Calculated properties

Q: What does PBEsol give for the (101) surface of FeIn2S4 (I-42m) (9.9 Å film)?
A: The net magnetic moment μ is 0.57 μB per atom.

Q: What does AM05 give for V3RuTe6 (R-3) (remark: not the ground state)?
A: The net magnetic moment μ is 0.50 μB per atom.

Task: estimate the PBEsol result for IrPdCo2Si2 (P4mm).
Answer: net magnetic moment μ 0.13 μB per atom

Task: estimate the HSE06 result for a (10-10) slab of Pt5Ni (P-62m) (thickness t = 12.2 Å) (remark: doubtful: the cells may be in different spin or electronic states, so their differences needn't come from the stated change).
Answer: net magnetic moment μ 0.57 μB per atom

Task: estimate the PBEsol result for the (10-10) surface of CmCl3 (P63/m) (6.4 Å film).
Answer: net magnetic moment μ 1.75 μB per atom

Task: estimate the rVV10 result for the (10-10) surface of U2Co3Si (P63/mmc) (4.4 Å film).
Answer: net magnetic moment μ 0.55 μB per atom

Task: estimate the HSE06 result for a (110) slab of HfAu2Zn (t ≈ 9 Å, outermost Hf atoms replaced with Mn).
Answer: net magnetic moment μ 0.62 μB per atom

Q: What does r2SCAN give for Ta4TiVO12 (Cm)?
A: The net magnetic moment μ is 0.27 μB per atom.

Q: What does r2SCAN give for a (110) slab of LaPt (t ≈ 13 Å, outermost La atoms replaced with Sm)?
A: The net magnetic moment μ is 0.99 μB per atom.

Task: estimate the PBEsol result for a (110) slab of Mn4FePtNi4 (roughly 9 angstroms thick, using the ordered phase's crystallographic axes, outermost manganese atoms replaced by palladium).
Answer: net magnetic moment μ 1.71 μB per atom

Task: estimate the r2SCAN result for a (100) slab of IrF4 (iridium(IV) fluoride) (Fdd2) (thickness t = 11.7 Å).
Answer: net magnetic moment μ 0.36 μB per atom

Q: What does TASK give for a (110) slab of CrIr (P4/mmm) (thickness t = 5.6 Å) (remark: doubtful: the cells may be in different spin or electronic states, so their differences needn't come from the stated change)?
A: The net magnetic moment μ is 1.82 μB per atom.